r²SCAN gives an interstitial Sn atom in organosilicate glass (SiCOH) with 25% CH2 bridges (0 charge state, average over supercells) (remark: not checked against measurements; the glass is a bond-switching model) an energy barrier to migrate 10 Å from the most stable site of 2.36 eV.

HISS gives interstitial Ir in 4H-SiC (P63mc) (net spin 0 μB at charge +3 and 1 μB at charge +2) (remark: one charge is never the lowest (negative U); from an extrapolated curve; such barriers missed their lab check, and real ones can be far lower) a classical activation energy for electron capture at charge +3, from the CC diagram of 2.47 eV.

LAK on r²SCAN geometries predicts that an O atom (neighbours Zn at 1.95 Å (which has 4 O), Zn at 1.95 Å (5 O), In at 2.04 Å (5 O); 2.46 Å from the defect) at interstitial H (charge -1; as H on metal; nearest metals In at 1.7 Å, Zn at 2.7 Å, In at 2.7 Å, Zn at 3.9 Å and Ga at 3.9 Å) in amorphous InGaZnO4 with a low mass density of 5.53 g cm⁻³ (remark: such values missed their lab check; a learned potential made the glass; usually not the lowest form at this charge; includes a lasting rearrangement of the glass) has a C_Q (e²qQ/h) of ¹⁷O of 4.23 MHz and an asymmetry η_Q of the quadrupole coupling tensor of 0.70.

r²SCAN gives F-43m SiGe with [Ga_Si] = 1.5×10²¹ cm⁻³ (6.25% of Si sites) (ordered alloy, neutral dopants in a periodic supercell, undoped r2SCAN lattice parameters, -43m site symmetry) (remark: not checked against measurements) a mean Ga nearest-neighbour bond length of 2.423 Å, a Ga off-center displacement of 0.00 Å and an average nearest-neighbor distance of the replaced atom in the undoped crystal of 2.402 Å.

PBEsol gives Si segregant at the N-terminated Rh(111)/TiN(111) coincidence interface (one solute atom per 1.00 nm², with TiN strained -0.4% and -0.4% to fit a 16:13 surface-cell match at 13.9° rotation) (remark: not checked against measurements; an idealized interface, with no sites tried inside the TiN) an E_seg,min (from a bulk Rh substitutional site, negative if bound) of -0.20 eV.

CCSD(T)//ωB97X-D3(BJ) predicts that the reaction RhCl(PF3)(g) + e⁻ → Rh(PF3)⁻(g) + Cl(g) (remark: not checked against measurements; a ground state's spin is unsure) has a thermochemical threshold E_th(0 K) of 1.58 eV.

r²SCAN gives a near-interface interstitial H atom in the pseudomorphic Al0.25Ga0.75N-on-GaN(0001) stack (GaN side of interface 2, 2.5 Å in, N face (000-1) against Al0.25Ga0.75N, bonds to 1 N when q = +1, to 3 Ga when q = -1) (remark: one site in one model; the same calculation in HSE06 missed its lab check) a trap energy E_T − E_V for the +1/-1 transition, with respect to the GaN valence band of 2.25 eV.

scalar-relativistic r²SCAN predicts that the isolated neutral Cd–Hf diatomic system (most stable electronic state found) has an energy of the highest occupied orbital at an internuclear distance of 0.9 Å of -4.15 eV, an energy of the highest occupied orbital at an internuclear distance of 1 Å of -4.05 eV, an energy of the highest occupied orbital at an internuclear distance of 1.1 Å of -3.96 eV, an energy of the highest occupied orbital at an internuclear distance of 1.2 Å of -3.85 eV, an energy of the highest occupied orbital at an internuclear distance of 1.3 Å of -4.67 eV and an energy of the highest occupied orbital at an internuclear distance of 1.4 Å of -4.63 eV.

ωB97M-V//ωB97X-D3(BJ) gives the gas-phase dissociation SnH3(NHMe)⁻ → SnH3 + NHMe⁻ (remark: not checked against measurements; the ion is at best metastable) a reaction energy for dissociation at 0 K of 2.09 eV.

RPBE on r²SCAN+rVV10 geometries predicts that a shorted capacitor of wurtzite AlN (0001) between Pt(111) electrodes (6 cation planes thick, fcc Pt strained to fit the film, abrupt single-domain model) (remark: the same calculation in r2SCAN+rVV10 missed its lab check; the film is so thin that its interfaces distort its middle; an electrode reconstructed; includes any change in the interface's bonding) has a change in electron barrier height on polarisation reversal (pointing away from the electrode minus towards it) of -0.01 eV.

binary-encounter-Bethe (BEB) theory on Hartree-Fock orbitals with an ωB97M-V threshold gives gaseous Ga(OMe)3 (name: trimethoxogallium) (remark: not checked against measurements) a maximum total electron-impact ionization cross section of 15.5 Å² and an electron ionization (EI) cross-section peak energy of 88 eV.

ωB97M-V//ωB97X-D3(BJ) predicts that gaseous CH2ClI (name: chloroiodomethane) (remark: not checked against measurements) has an adiabatic electron affinity (optimised anion fragmented but still loosely held together) of 1.17 eV.

rev-vdW-DF2 predicts that IrO(chd) adsorbed on Ir(211) (chd: 1,3-cyclohexadiene) has a d_min(Ir_ads-Ir_surf) of 2.60 Å, a d(C_ads–Ir_surf), shortest of 2.15 Å, a d(O_ads–Ir_surf), shortest of 2.03 Å, a largest C-C bond length inside the adsorbate of 1.53 Å, a d_Ir–C of the adsorbed species of 2.17 Å and a d_Ir–O of the adsorbed species of 1.90 Å.

HSE06 on r²SCAN geometries predicts that an O atom (bonded to 2 In and 1 Zn at 1.97 to 2.13 Å) in amorphous 5:1:3 indium-gallium-zinc oxide (defect-free, melt-quenched sample 3) (remark: such values missed their lab check; a learned potential made the glass) has a C_Q (e²qQ/h) of ¹⁷O of 3.19 MHz.

PBEsol gives NaCl-type Al0.83Sc0.17N with Ga substituting 33.3% of the cations (relaxed lattice parameters and positions (zero stress), one Al24Ga16Sc8N48 SQS, no configurational averaging) (remark: the same calculation in r2SCAN+rVV10 missed its lab check) a total energy relative to the wurtzite structure of 320.2 meV per formula unit.

PBEsol ΔSCF on r²SCAN+rVV10 geometries predicts that a C atom (in C10H9Ru; bonded to 2 C and Ru, and to Ru of the surface) of reacted RuCp2 (split into C10H9Ru (on Ru) and H (on Ru)) on bare Ru(0001) (coverage 0.99 per nm²) (remark: its lab check passed, but had no case like this; other products may be lower) has a C 1s BE (vs. E_F, one-point calibration to experiment) of 284.42 eV.

scalar-relativistic ωB97M-V gives the isolated neutral Ar–Mo diatomic system (ΔE = E_pair − ΣE_atom, lowest electronic state identified) (remark: not checked against measurements) a V(r = 0.6 Å) of 799.9 eV, a V(r = 0.7 Å) of 492.2 eV, a V(r = 0.8 Å) of 309.7 eV, a V(r = 0.9 Å) of 193.8 eV, a V(r = 1 Å) of 124.1 eV and a V(r = 1.1 Å) of 82.74 eV.

r²SCAN+rVV10+SOC gives F_Se in free-standing monolayer GaSe (remark: such values missed their lab check) a (+/0) CTL above the VBM of 1.20 eV, a donor ionization energy (+/0) of 1.37 eV, a CTL (+1/0) w.r.t. vacuum of -4.86 eV, an acceptor ionization energy (0/−) of 1.63 eV, a (0/−) CTL below the CBM of 0.94 eV and a CTL (0/-1) w.r.t. vacuum of -4.43 eV.

r²SCAN+rVV10 gives Rh_2 on clean Ge(100)-p(2×2) with buckled dimers (best structure found, including reacted configurations) (remark: may include a change of the surface itself; an atom lies within the surface; it reacts with the surface, and a lower structure may well be missing) a min. d(Rh–Rh), intracluster of 3.01 Å, a minimum distance to surface Ge atoms of 2.34 Å, a net atomic charge summed over the cluster, Bader method of -1.04 e, a cluster net spin magnetic moment from Hirshfeld analysis of 0.0 μB and a metal–support adhesion energy of the whole cluster, with the free cluster held in its adsorbed shape (positive if bound) of 9.46 eV.

r²SCAN on r²SCAN+rVV10 geometries predicts that the reaction Si-CH3 + HF → Si-F + CH4 of one molecule with one Si-CH3 bond in organosilica glass (SiCOH) with equimolar CH3 and Si (model composition Si22C22O33H66) (minimum over the sampled bonds of this type) (remark: the same calculation in r2SCAN+rVV10 missed its lab check on reaction energies; the glass is a bond-switching model) has a ΔE_rxn (vs. free molecule + empty glass, by-product removed to the gas phase, negative = favourable) of -1.86 eV.

scalar-relativistic PBE0 gives the isolated neutral In–Pb diatomic system (ΔE = E_pair − ΣE_atom, lowest electronic state identified) (remark: not checked against measurements) a V(r = 0.4 Å) of 8745.2 eV, a V(r = 0.45 Å) of 6127.7 eV, a V(r = 0.5 Å) of 4446.9 eV, a V(r = 0.6 Å) of 2508.8 eV, a V(r = 0.7 Å) of 1457.4 eV and a V(r = 0.8 Å) of 873.0 eV.

rev-vdW-DF2 predicts that I atom adsorbed on the clean Cu(111) surface (adsorbate surface density 1.14 × 10¹⁸ m⁻²) has a length of the shortest adsorbate-to-surface I-Cu bond of 2.68 Å.

B2GP-PLYP-D3(BJ)//ωB97X-D3(BJ) predicts that the gas-phase dissociative electron attachment e⁻ + TaMe → Ta⁻ + CH3 (remark: not checked against measurements; an atom's spin-orbit lowering may be too small) has a thermochemical threshold E_th(0 K) of 2.68 eV.

PBEsol ΔSCF on r²SCAN+rVV10 geometries predicts that a surface Al atom (bonded to 3 O, and to N of the adsorbate; 0.7 Å below the adsorbate-free surface's top heavy atom) beside intact adsorbed NH on amorphous Al2O3 with 7.2 OH per nm² (coverage 0.90 per nm²) (remark: one small patch, and a learned potential made the glass; the surface is metastable, as it has a lower form; its calibration, in a metal, may not carry over; at best metastable, as a reacted form is lower; a bond of the surface opens) has an E_B(Al 2p3/2) (adsorbate-free surface E_vac = 0, calibrated to one experimental line) of 79.02 eV.

r²SCAN+rVV10 predicts that ilmenite-type SrCeO3 (stress-free, space group R-3) (remark: not checked against measurements; the ilmenite-type cell's phonons weren't tested) has a mean strontium–ligand distance of 2.534 Å, an effective coordination number of Sr of 5.9, a mean cerium–ligand distance of 2.262 Å and an effective coordination number of Ce of 5.9.

ωB97M-V//ωB97X-D3(BJ) gives the gas-phase dissociation GaH2(OMe)⁻ → GaH2 + OCH3⁻ (remark: not checked against measurements) a reaction energy for dissociation at 0 K of 2.70 eV.

HSE06 (partly with r²SCAN force constants) + T-matrix and Boltzmann transport gives the Mo(Al) defect in zinc-blende AlP (defect density 1e20 cm-3, +1 charge state, 2 unpaired spins, electron-phonon scattering not included) (remark: the same calculation in r2SCAN missed its lab check on dopants that give free carriers; the defect's scattering is probably a little low; leaves out scattering by the defect's spin or reorientation) a lattice contribution to the thermal conductivity at 200 K of 66.3 W/m·K, a lattice contribution to the thermal conductivity at 400 K of 37.9 W/m·K and a lattice contribution to the thermal conductivity at 600 K of 27.1 W/m·K.

PBEsol on HSE06 geometries predicts that the Re(Si) defect in low quartz (O2Si) (charge -1, spin 2, about C2 symmetry, nucleus: Re with 4 O at 1.95 to 1.98 Å, part of the defect and with the most spin) (remark: transition-metal guests' couplings missed their lab check; the ground state is unsure; the orbital term is left out, and may be large) has an isotropic ¹⁸⁷Re hyperfine coupling a of 1045 MHz and an axial ¹⁸⁷Re hyperfine coupling b (A∥ = a + 2b) of -11.3 MHz.

scalar-relativistic r²SCAN gives the isolated neutral Zn–Ir diatomic system (interaction energy as a fraction of the bare internuclear repulsion, lowest state identified) (remark: not checked against measurements) a φ(r = 0.35 Å) of 0.0847, a φ(r = 0.4 Å) of 0.0656, a φ(r = 0.45 Å) of 0.0519, a φ(r = 0.5 Å) of 0.0415, a φ(r = 0.6 Å) of 0.0262 and a φ(r = 0.7 Å) of 0.0166.

r²SCAN+rVV10 gives zirconium-doped wurtzite Al0.75Sc0.25N (12.5% of the cation sites) with 4.17% compensating cation vacancies (stress-free, single Al28Sc12Zr6N48 special quasirandom structure, lowest-barrier path found without constraints for polarization reversal in 48 formula units) (remark: not checked against measurements) an energy barrier to polarisation reversal, ΔE_b of 39.7 meV per formula unit.

harmonic transition-state theory on RPBE//rev-vdW-DF2 predicts that the reaction Al(CH3CH(CH2)CH3)2I* → Al(CH3CH(CH2)CH3)2* + I* on Al-terminated θ-CuAl2(001) has a log10(k_f/s⁻¹) at 200 °C of 12.1, a log10(k_f/s⁻¹) at 300 °C of 12.2, a log10(k_f/s⁻¹) at 400 °C of 12.3, a log10 of the backward rate constant in site⁻¹ s⁻¹ at 300 °C and unit coverages of 11.6 and a log10 of the reaction probability per incident gas molecule at 300 °C of -4.5.

transition-state theory on r²SCAN+rVV10 predicts that the reaction Ru(chd)(CO)3 → Ru(chd)(CO)2* + CO (Ru(chd)(CO)3 = tricarbonyl(1,3-cyclohexadiene)ruthenium) at a full inhibitor layer of acetic acid (bound by AcOH + NH2* → C2H3O2* + NH3; 4.3 per nm²), less one molecule per cell, on amorphous Si3N4 with 4.3 NH2 and 4.3 NH per nm² (1.16 nm² cell, gas at 10 Pa) (remark: not checked against measurements; its edge-sharing tetrahedra may be unusually reactive; one patch of a glass that a learned potential made; the slab has a lower form; with estimated vibrations) has an Arrhenius activation energy of the gaseous product's desorption step, 250 °C of 0.22 eV, a lg(A/s⁻¹), desorption of the gaseous product, T = 250 °C of 14.0 and a decadic logarithm of the rate constant for release of the gaseous product from the surface in s⁻¹ at 250 °C of 11.9.